First-principles data

[r²SCAN] KBiSSe [Cm]: energy relative to the R3m order with 33% unlike pairs = 4.036 meV/atom
[WC] KBiSTe [Cm] (remark: doubtful: it includes the strain energy of another functional's geometry): energy relative to the R3m order with 33% unlike pairs = 99.61 meV/atom